DFT results

MACE-MPA-0 (machine-learned potential) predicts that AlGaNAs (Pmn2₁) has a bulk modulus B of 78 GPa. HSE12s gives Cu₂BaSiSe₂Te₂ (C2) a bulk modulus B of 31 GPa.